{"formula": "Cs2PbTe3", "sg": "Cmcm", "xc": "PBEsol", "computed bandgap [eV]": 0.0}
{"formula": "In4As3P", "sg": "P-43m", "case": "+1.6% biaxial strain in the (001) plane", "xc": "GFN1-xTB (tight binding)", "remark": "without LO-TO splitting", "top zone-centre optical mode [cm^-1]": 317}
{"formula": "CSi3", "sg": "P-4m2", "xc": "PBEsol", "bulk elastic modulus [GPa]": 128}
{"formula": "K3Sb2Cl9", "sg": "P321, trigonal", "xc": "PBEsol", "mean atomic volume [Å³/atom]": 32}
{"formula": "Cd2HgS2Se", "sg": "P3m1, trigonal", "xc": "MACE-MPA-0 (machine-learned potential)", "mean atomic volume [Å³/atom]": 28}
{"formula": "HfNb3O8", "sg": "Immm", "xc": "MACE-MPA-0 (machine-learned potential)", "mean atomic volume [Å³/atom]": 12}
{"formula": "hexagonal close-packed Al", "case": "+1% biaxial strain in the (0001) plane, other dimensions held", "xc": "EAM (force field)", "remark": "without LO-TO splitting", "top zone-centre optical mode [cm^-1]": 290}
{"formula": "hexagonal Gd2O3", "xc": "PBEsol", "lattice parameter a [Å]": 3.706, "lattice parameter c [Å]": 5.836, "density ρ [g/cm³]": 8.673, "avg. NN distance rNN [Å]": 2.299, "minimum first-shell distance around Gd [Å]": 2.229, "longest Gd–X distance (X = first-shell neighbor) [Å]": 2.581, "lab value": "Gd2O3 (Ia-3): density 7.61 g/cm³"}